Calculated properties

Ti2GeSi3 (C2221), (101) surface | DFT (r2SCAN) | surface energy 1.75 J/m2
Mg3MoN4(1-21) surface (P-1) | DFT (PBEsol) | surface energy 1.08 J/m2
C3MoRe4(10-11) surface (P-6m2) | DFT (r2SCAN) | surface energy 3.71 J/m2
Y6MnTe2 (P-62m), (21-30) surface | DFT (r2SCAN) | surface energy 0.79 J/m2
rubidium metaphosphate(001) surface (Cmcm) | DFT (r2SCAN) (remark: perhaps lowered by a distortion) | surface energy 0.37 J/m2
GaHf3SiTa(22-1) surface (C2) | DFT (r2SCAN) | surface energy 2.38 J/m2
MnS4ScY(110) surface (Imma) | DFT (r2SCAN) (remark: may be polar) | surface energy 0.75 J/m2
In3Na(20-1) surface (C2/m) | DFT (r2SCAN) | surface energy 0.47 J/m2
molybdenum(III) oxide(211) surface (Pbcn) | r2SCAN+U | surface energy 1.89 J/m2
lead nickelate(11-23) surface (R3c) | DFT (r2SCAN) | surface energy 1.05 J/m2
Ta4Mn5CoAl2 (Amm2), (102) surface | DFT (r2SCAN) | surface energy 2.74 J/m2
Fe6In4MnO18Ti(102) surface (P21212) | r2SCAN+U | surface energy 1.20 J/m2
SrCaNd2Co4 (P3m1), (0001) surface | DFT (r2SCAN) | surface energy 0.40 J/m2
CCr3FeNiSi(111) surface (F-43m) | DFT (r2SCAN) | surface energy 2.28 J/m2
HgSn2As2 (P-3m1), (01-13) surface | r2SCAN+rVV10 | surface energy 0.49 J/m2
LaMnO6SbSr(010) surface (Pc) | r2SCAN+U | surface energy 1.24 J/m2